CuAlC2O6 (space group R-3), -0.75% biaxial strain in the (0001) plane / MACE-MPA-0 (machine-learned potential) / lowest optical phonon at the zone centre (negative if imaginary): 91.32 cm⁻¹
wurtzite InN, -0.75% axial strain in the [1-100] direction / DFT (PBEsol) / lowest optical phonon at the zone centre (negative if imaginary): 82.90 cm⁻¹
tungsten titanium oxide WTiO4 (space group Cmmm, orthorhombic) / revPBE / lowest optical phonon at the zone centre (negative if imaginary): 142.3 cm⁻¹
copper selenide CuSe (space group P4/nmm, tetragonal), -0.8% axial strain in the [110] direction / r2SCAN+rVV10 / lowest optical phonon at the zone centre (negative if imaginary): 111.0 cm⁻¹
In2TeO (space group Ima2) / MACE-MPA-0 (machine-learned potential) (remark: doubtful: it relaxed to a cell whose proportions differ from the given one's by over 8%) / lowest optical phonon at the zone centre (negative if imaginary): -68.36 cm⁻¹
lead hafnium titanium oxide Pb2HfTiO6 (space group P4/mmm, tetragonal), external pressure of 5 GPa / SevenNet-0 (machine-learned potential) / lowest optical phonon at the zone centre (negative if imaginary): -186.7 cm⁻¹
SiGe (space group P-3m1), +4.5% biaxial strain in the (0001) plane / PET-OMAD-S (machine-learned potential) / lowest optical phonon at the zone centre (negative if imaginary): 48.00 cm⁻¹
indium gallium sulfide InGaS2 (space group Pmn2_1, orthorhombic) / PET-OMAD-S (machine-learned potential) / lowest optical phonon at the zone centre (negative if imaginary): 47.26 cm⁻¹
Li4NaF5 (space group I4/mmm) / SevenNet-l3i5 (machine-learned potential) / lowest optical phonon at the zone centre (negative if imaginary): 100.8 cm⁻¹
As4 B1 Ga1 Y2 (space group Pm, monoclinic) / PET-MAD-S 1.6 (machine-learned potential) / lowest optical phonon at the zone centre (negative if imaginary): 56.98 cm⁻¹
intermetallic PbSn (space group R-3m, rhombohedral), under biaxial strain of +3% in the (10-10) plane / MACE-MPA-0 (machine-learned potential) / lowest optical phonon at the zone centre (negative if imaginary): 28.44 cm⁻¹
lanthanum aluminum oxide LaAlO3 (space group P3m1, trigonal) / SevenNet-l3i5 (machine-learned potential) / lowest optical phonon at the zone centre (negative if imaginary): 115.3 cm⁻¹
half-Heusler TaFeSb (space group F-43m) / DFT-LDA / lowest optical phonon at the zone centre (negative if imaginary): 187.9 cm⁻¹
HfSnS4 (space group P-3m1), at 2 GPa / PBE+D3(BJ) / lowest optical phonon at the zone centre (negative if imaginary): 34.24 cm⁻¹ / mean electronic relative permittivity: 8.967 / long-wavelength refractive index (mean over directions): 2.995
cadmium mercury telluride CdHgTe2 (space group P3m1, trigonal), under biaxial strain of +1% in the (0001) plane / PET-OMat-S+D3(BJ) (machine-learned potential) / lowest optical phonon at the zone centre (negative if imaginary): 20.88 cm⁻¹
palladium nickel silicide PdNiSi (space group P3m1, trigonal) / MACE-MPA-0 (machine-learned potential) / lowest optical phonon at the zone centre (negative if imaginary): 109.3 cm⁻¹
6H-ZnS (space group P63mc) / DFT (PBE) / lowest optical phonon at the zone centre (negative if imaginary): 37.11 cm⁻¹
Hf3NbFe8 (space group P3m1) / PET-OMat-S (machine-learned potential) / lowest optical phonon at the zone centre (negative if imaginary): 70.33 cm⁻¹
Pb3Cu3Sb2WO14 (space group P321) / CHGNet 0.3.0 (machine-learned potential) / lowest optical phonon at the zone centre (negative if imaginary): -91.56 cm⁻¹
Bi4 S5 Se1 (space group P2_1/m, monoclinic) / DFT (PBEsol) / lowest optical phonon at the zone centre (negative if imaginary): 16.93 cm⁻¹
γ-VH2 (space group Fm-3m) / DFT (PBE) / lowest optical phonon at the zone centre (negative if imaginary): 1150 cm⁻¹
SnPbSSe (space group R3m) / PET-OMAD-S (machine-learned potential) / lowest optical phonon at the zone centre (negative if imaginary): 39.88 cm⁻¹
I1 P1 Pb1 Sr1 (space group Pmm2, orthorhombic) / PBE+D3(BJ) / lowest optical phonon at the zone centre (negative if imaginary): -30.43 cm⁻¹
calcium magnesium arsenide CaMg2As2 (space group P-3m1, trigonal) / DFT (PBE) / lowest optical phonon at the zone centre (negative if imaginary): 107.1 cm⁻¹ / mean electronic relative permittivity: 9.086 / long-wavelength refractive index (mean over directions): 3.014
sodium silver selenide NaAgSe (space group P4/nmm, tetragonal), under biaxial strain of +1.5% in the (001) plane, other dimensions fixed / DFT-LDA / lowest optical phonon at the zone centre (negative if imaginary): 55.96 cm⁻¹
H2FeO2, sheet, -0.5% biaxial strain in its plane / MACE-MPA-0 (machine-learned potential) / lowest optical phonon at the zone centre (negative if imaginary): 188.0 cm⁻¹
K3Au3Sb2 (space group R-3m), -0.75% uniaxial strain along [0001] / DFT (PBE) / lowest optical phonon at the zone centre (negative if imaginary): 27.67 cm⁻¹
C1 N1 Nb1 Ti1 (space group P4/mmm, tetragonal) / MACE-MPA-0 (machine-learned potential) / lowest optical phonon at the zone centre (negative if imaginary): 168.6 cm⁻¹
intermetallic AuCoIn (space group P6_3/mmc, hexagonal) / SevenNet-l3i5 (machine-learned potential) / lowest optical phonon at the zone centre (negative if imaginary): -55.28 cm⁻¹
P (space group Cmce, orthorhombic), under biaxial strain of +0.5% in the (010) plane / DFT-LDA / lowest optical phonon at the zone centre (negative if imaginary): 76.36 cm⁻¹
gallium manganese silicide Ga2MnSi (space group Fm-3m, cubic) / DFT (PBEsol) (remark: not the ground state) / lowest optical phonon at the zone centre (negative if imaginary): -72.64 cm⁻¹
cubic RbPbBr3 (space group Pm-3m, cubic) / DFT-LDA / lowest optical phonon at the zone centre (negative if imaginary): -35.45 cm⁻¹